First-principles data

According to r²SCAN, tetragonal ordered NaBeAs0.5P0.5 (P4mm) has a density of 2.86 g/cm3, an E_compound − E_competing phases of 30 meV per atom and a cohesive energy (E_coh) of 3.20 eV per atom.
At the r2SCAN+rVV10 level, orthorhombic RbGeBr3 (Amm2) shows a density of 3.97 g/cm3 and a cohesive energy (E_coh) of 3.04 eV per atom.
According to r2SCAN+rVV10, HfOBr2 (Immm) has a density of 6.01 g/cm3, an E_compound − E_competing phases of 169 meV per atom and a cohesive energy (E_coh) of 5.39 eV per atom.
According to r²SCAN, orthorhombic PtSiS (Pmn21) has a density of 8.41 g/cm3, an E_compound − E_competing phases of 39 meV per atom and a cohesive energy (E_coh) of 5.22 eV per atom.
According to r2SCAN+rVV10, monoclinic PdAsP (Cc) has a density of 6.48 g/cm3, an E_compound − E_competing phases of 38 meV per atom and a cohesive energy (E_coh) of 4.07 eV per atom.
According to r²SCAN, N-Nb2O5 has a density of 4.46 g/cm3, an E_compound − E_competing phases of -71 meV per atom and a cohesive energy (E_coh) of 6.75 eV per atom. Experimentally, Nb2O5 (phase not stated) has a density of 4.55 g/cm³ and a cohesive energy of 6.79 eV per atom.
According to r²SCAN, orthorhombic Be3Zn2SiP2 (Imm2) has a density of 3.45 g/cm3, a cohesive energy (E_coh) of 3.27 eV per atom and a N(E_F) of 0.052 per eV per atom.
According to r²SCAN, Li7Au2N3 (R-3m) has a density of 5.82 g/cm3, an E_compound − E_competing phases of 80 meV per atom and a cohesive energy (E_coh) of 3.06 eV per atom.
According to r²SCAN, Au2InPb2Bi (P-4m2) has a density of 11.41 g/cm3, an E_compound − E_competing phases of 54 meV per atom, a cohesive energy (E_coh) of 2.94 eV per atom and a N(E_F) of 0.41 per eV per atom.
At the r²SCAN level, cubic WGa4 (Im-3m) shows a density of 7.70 g/cm3, a cohesive energy (E_coh) of 3.96 eV per atom and a N(E_F) of 0.045 per eV per atom.
According to r2SCAN+rVV10, orthorhombic K2PdAs2 (Cmcm) has a density of 4.05 g/cm3, an E_compound − E_competing phases of -69 meV per atom and a cohesive energy (E_coh) of 3.09 eV per atom.
At the r²SCAN level, monoclinic CsAu2F7 (C2) shows a density of 5.33 g/cm3 and a cohesive energy (E_coh) of 2.98 eV per atom.